Computed values

With hybrid DFT (HSE06), we obtain for a gallium–vacancy defect pair (Ga_Si–V_Si) in diamond cubic Si (Fd3̄m) (charge 0, spin 1/2, about Cs symmetry, nucleus: Si with 4 Si at 2.35 to 2.37 Å, 5.95 Å from the atom with the most spin, mean of 2 alike) (remark: the isotropic part lacks core polarization) an isotropic part of the ²⁹Si hyperfine tensor of -15.7 MHz and an anisotropic part b of the silicon-29 hyperfine interaction (where A∥ = a + 2b) of -3.16 MHz.